r²SCAN predicts that hexagonal Ir5B4 [P63/mmc] has an Ir 5d electron count per atom (filled states) of 7.8, an iridium 5d band centre (filled states only, Fermi level at zero) of -3.68 eV, a B 2p electron count per atom (filled states) of 2.5 and a boron 2p band centre (filled states only, Fermi level at zero) of -5.58 eV.
r²SCAN gives rhombohedral K2AgInF6 [R-3] a K 3p electron count per atom (filled states) of 6.0, a DOS-weighted average of E − E_VBM over occupied K 3p states of -12.09 eV, an Ag 4d electron count per atom (filled states) of 9.9, a DOS-weighted average of E − E_VBM over occupied Ag 4d states of -0.77 eV, an In 5s electron count per atom (filled states) of 0.4 and a DOS-weighted average of E − E_VBM over occupied In 5s states of -6.36 eV.
r²SCAN predicts that Mg4PdAu5 [P4/mmm] has a Pd 4d electron count per atom (filled states) of 9.5, a palladium 4d band centre (filled states only, Fermi level at zero) of -2.30 eV, an Au 5d electron count per atom (filled states) of 9.8 and a gold 5d band centre (filled states only, Fermi level at zero) of -4.89 eV.
r²SCAN predicts that orthorhombic Hf6NiRu5 [Immm] has a Hf 5d electron count per atom (filled states) of 2.9, a hafnium 5d band centre (filled states only, Fermi level at zero) of -3.07 eV, a Ni 3d electron count per atom (filled states) of 8.7, a nickel 3d band centre (filled states only, Fermi level at zero) of -2.74 eV, a Ru 4d electron count per atom (filled states) of 7.4 and a ruthenium 4d band centre (filled states only, Fermi level at zero) of -2.95 eV.
r²SCAN gives hexagonal CaTa3S6 [P63/mcm] a Ta 5d electron count per atom (filled states) of 3.9, a S 3p electron count per atom (filled states) of 4.6 and a sulfur 3p band centre (filled states only, Fermi level at zero) of -3.88 eV.
r²SCAN predicts that monoclinic Hf2TiNi2Pd2As4 [Pm] has a Hf 5d electron count per atom (filled states) of 3.1, a hafnium 5d band centre (filled states only, Fermi level at zero) of -3.26 eV, a Ti 3d electron count per atom (filled states) of 3.0, a titanium 3d band centre (filled states only, Fermi level at zero) of -2.30 eV, a Ni 3d electron count per atom (filled states) of 8.9 and a nickel 3d band centre (filled states only, Fermi level at zero) of -2.04 eV.
r²SCAN predicts that monoclinic La6CO2N3 [C2/m] has a La 5d electron count per atom (filled states) of 1.5, a lanthanum 5d band centre (filled states only, Fermi level at zero) of -2.53 eV, a La 4f electron count per atom (filled states) of 0.2, a lanthanum 4f band centre (filled states only, Fermi level at zero) of -2.27 eV, a C 2p electron count per atom (filled states) of 3.1 and a carbon 2p band centre (filled states only, Fermi level at zero) of -1.14 eV.
r²SCAN predicts that CoSF [P2/m] has a Co 3d electron count per atom (filled states) of 7.4, a DOS-weighted average of E − E_VBM over occupied Co 3d states of -1.89 eV, a S 3p electron count per atom (filled states) of 4.2, a DOS-weighted average of E − E_VBM over occupied S 3p states of -4.28 eV, a F 2p electron count per atom (filled states) of 5.7 and a DOS-weighted average of E − E_VBM over occupied F 2p states of -5.30 eV.